When Pb2HgO2BrCl (space group Cm) is calculated with r²SCAN + SOC, the valence spin splitting is 0.00 meV, the valence spin splitting coefficient α is 0.11 eV Å and the conduction spin splitting is 9 meV. When Ca(OH)2 (space group C2/c) is calculated with r²SCAN + SOC, the valence spin splitting is 0.00 meV, the valence spin splitting coefficient α is 0.00 eV Å, the conduction spin splitting is 0.00 meV and the conduction spin splitting coefficient α is 0.00 eV Å. We ran r²SCAN + SOC on C12H16ClN5O2S (space group P-1, #2) and found that its valence spin splitting is 0.00 meV, its valence spin splitting coefficient α is 0.00 eV Å, its conduction spin splitting is 0.00 meV and its conduction spin splitting coefficient α is 0.00 eV Å. We ran r²SCAN + SOC on C11H11ClN4O2 (space group Cc, #9) and found that its valence spin splitting is 0.00 meV and its conduction spin splitting is 0.00 meV. We ran r²SCAN + SOC on Na2CS3 (space group C2/c, #15) and found that its valence spin splitting is 0.00 meV, its valence spin splitting coefficient α is 0.00 eV Å, its conduction spin splitting is 0.00 meV and its conduction spin splitting coefficient α is 0.00 eV Å. When Rb2K2HgAs2 (space group R-3m, #166) is calculated with r²SCAN + SOC, the valence spin splitting is 0.00 meV, the valence spin splitting coefficient α is 0.00 eV Å, the conduction spin splitting is 0.00 meV and the conduction spin splitting coefficient α is 0.00 eV Å. We ran r²SCAN + SOC on K3PO4·7H2O (space group P21) and found that its valence spin splitting is 0.00 meV and its conduction spin splitting is 0.00 meV. We ran r²SCAN + SOC on BaSrHfZrO6 (space group F-43m, #216) and found that its valence spin splitting is 0.00 meV, its conduction split off energy is 0.16 eV and its conduction spin splitting is 0.00 meV. We ran r²SCAN + SOC on C20H15NO (space group P-1, #2) and found that its valence spin splitting is 0.00 meV, its valence spin splitting coefficient α is 0.00 eV Å, its conduction spin splitting is 0.00 meV and its conduction spin splitting coefficient α is 0.00 eV Å. When Tl2S5 (space group P212121, #19) is calculated with r²SCAN + SOC, the valence spin splitting is 40 meV and the conduction spin splitting is 52 meV. When Ca3ZnAl4O10 (space group Pca21, #29) is calculated with r²SCAN + SOC, the valence spin splitting is 0.00 meV and the conduction spin splitting is 0.00 meV. When LiNbO3-type ZnTiO3 (space group R3c, #161) is calculated with r²SCAN + SOC, the valence spin splitting is 0.00 meV and the conduction spin splitting is 13 meV. We ran r²SCAN + SOC on RbMgCd3Sb3 (space group Pmm2) and found that its valence spin splitting is 10 meV, its valence spin splitting coefficient α is 0.40 eV Å, its conduction spin splitting is 0.00 meV and its conduction spin splitting coefficient α is 0.21 eV Å. When Ba(NO2)2·H2O (space group P65, #170) is calculated with r²SCAN + SOC, the valence spin splitting is 6 meV and the conduction spin splitting is 0.00 meV. We ran r²SCAN + SOC on C18H14BrNO (space group P21, #4) and found that its valence spin splitting is 0.00 meV and its conduction spin splitting is 0.00 meV. We ran r²SCAN + SOC on Tl2GaPaCl8 (space group P2/m) and found that its valence spin splitting is 0.00 meV, its valence spin splitting coefficient α is 0.00 eV Å, its conduction spin splitting is 0.00 meV and its conduction spin splitting coefficient α is 0.00 eV Å. We ran r²SCAN + SOC on C15H10Cl2N2O2 (space group P-1, #2) and found that its valence spin splitting is 0.00 meV, its valence spin splitting coefficient α is 0.00 eV Å, its conduction spin splitting is 0.00 meV and its conduction spin splitting coefficient α is 0.00 eV Å. We ran r²SCAN + SOC on LuBr3 (space group R-3) and found that its valence spin splitting is 0.00 meV, its valence spin splitting coefficient α is 0.00 eV Å, its conduction spin splitting is 0.00 meV and its conduction spin splitting coefficient α is 0.00 eV Å. We ran r²SCAN + SOC on ZrGeTe3Se (space group Cmc21, #36) and found that its valence spin splitting is 36 meV, its valence spin splitting coefficient α is 0.83 eV Å and its conduction spin splitting is 0.00 meV. We ran r²SCAN + SOC on C9H6O7Sr (space group P-1, #2) and found that its valence spin splitting is 0.00 meV, its valence spin splitting coefficient α is 0.00 eV Å, its conduction spin splitting is 0.00 meV and its conduction spin splitting coefficient α is 0.00 eV Å. We ran r²SCAN + SOC on Ba2BiPaS6 (space group C2/m, #12) and found that its valence spin splitting is 0.00 meV, its valence spin splitting coefficient α is 0.00 eV Å, its conduction spin splitting is 0.00 meV and its conduction spin splitting coefficient α is 0.00 eV Å. When C18H11N3O2 (space group P1, #1) is calculated with r²SCAN + SOC, the valence spin splitting is 0.00 meV and the conduction spin splitting is 0.00 meV. When C16H9N3O2 (space group Cc) is calculated with r²SCAN + SOC, the valence spin splitting is 0.00 meV and the conduction spin splitting is 0.00 meV. When Rb3AcBi2S6 (space group C2/m) is calculated with r²SCAN + SOC, the valence spin splitting is 0.00 meV, the valence spin splitting coefficient α is 0.00 eV Å, the conduction spin splitting is 0.00 meV and the conduction spin splitting coefficient α is 0.00 eV Å.